the tetragonal (P42/nmc) phase of HfO$_2$ doped with Ca on 3.12% of cation sites, with 1.56% of the O sites vacant for charge compensation (polar-phase (001) in-plane lattice, ε$_∥$ = -1%, this phase in its lowest-energy epitaxial orientation, single quasirandom Hf$_{31}$CaO$_{63}$ supercell) was studied in r²SCAN+rVV10, where its effective coordination number of Ca equals 6.7, its mean bond length of Ca equals 2.312 Å, its effective coordination number of Hf equals 6.6, its mean bond length of Hf equals 2.130 Å, its effective coordination number of O equals 3.3 and its mean bond length of O equals 2.133 Å.